Computed values

## bare TiN(100) surface, Mo(CO)6 adsorbed on a full inhibitor layer of pivalic acid (bound by tBuCOOH → C5H9O2* + ½ H2; 3.9 per nm²), less one molecule per cell,, 1.78 nm² slab cell, gas phase at 10 Pa
transition-state theory on r²SCAN+rVV10 results
remark: not checked against measurements; its electronic state is in doubt; with estimated vibrations
log10 of the equilibrium fractional coverage by the intact molecule, ignoring reactions (250 °C): -9.3

## hydroxylated monoclinic HfO2(-111), with 2.3 terminal OH and 2.3 bridging OH per nm², reaction C4H9S* → C4H8 + S* + H* at a full inhibitor layer of butanethiol (bound by BuSH + OH* → C4H9S* + H2O; 3.8 per nm²), 1.31 nm² cell
transition-state theory on ωB97M-V//r²SCAN+rVV10 results
remark: r2SCAN+rVV10 missed its lab check on layers' densities and losses; with estimated vibrations
log10 of the rate constant of the forward reaction in s⁻¹ (250 °C): -15.5

## OH-terminated amorphous SiO2 (4.1 OH nm⁻²), reaction O-H* + Ru(EtCp)2 → O-Ru(EtCp)* + EtCpH (Ru(EtCp)2 = bis(ethylcyclopentadienyl)ruthenium) at a full inhibitor layer of (dimethylamino)dimethyl(octyl)silane (bound by SiMe2(nOct)(NMe2) + H* → SiC10H23* + C2H7N; 2.8 per nm²), less one molecule per cell,, 1.45 nm² slab cell, gas phase at 10 Pa
transition-state theory on ωB97M-V//r²SCAN+rVV10 results
remark: not checked against measurements; an unconfirmed saddle; one patch of a glass that a learned potential made; the reference layer relaxed to a lower form; the slab has a lower form; with estimated vibrations
Arrhenius activation energy of the reaction from the adsorbed state (250 °C): 2.28 eV
log10 of the rate constant of the reaction from the adsorbed state in s⁻¹ (250 °C): -10.9
log10 of the reverse rate constant in s⁻¹ (250 °C): 9.4
log10 of the reaction probability per collision (250 °C): -20.7

## bare W(110), reaction [C4H9S]* + Hf(NEtMe)4 → NEtMe* + [C4H9S]Hf(NEtMe)3 (Hf(NEtMe)4 = tetrakis(ethylmethylamido)hafnium) at a full inhibitor layer of butanethiol (bound by BuSH → C4H9S* + ½ H2; 6.1 per nm²), 1.48 nm² cell, gas at 10 Pa
transition-state theory on optB88-vdW//r²SCAN+rVV10 results
remark: not checked against measurements; an inhibitor lifts off the surface, over an unknown barrier; from a constrained structure, not a true saddle; the final products' energy is unknown; with estimated vibrations
log10 of the net rate per site in s⁻¹, ignoring competing reactions (150 °C): -108.3
log10 of the net rate per site in s⁻¹, ignoring competing reactions (250 °C): -89.0
log10 of the net rate per site in s⁻¹, ignoring competing reactions (350 °C): -75.8

## clean Ru(0001), reaction [C6H5N]H* + Rh(acac)3 → [C6H5N]Rh(acac)2* + Hacac (Rh(acac)3 = tris(acetylacetonato)rhodium) at a full inhibitor layer of aniline (bound by aniline → C6H6N* + ½ H2; 1.9 per nm²), 1.57 nm² slab cell, gas phase at 10 Pa
transition-state theory on r²SCAN+rVV10 results
remark: not checked against measurements; the top may be a constrained point on the way into the layer; with estimated vibrations
log10 of the prefactor of the reaction from the adsorbed state in s⁻¹ (250 °C): 9.1
log10 of the rate constant of the reaction from the adsorbed state in s⁻¹ (250 °C): -2.9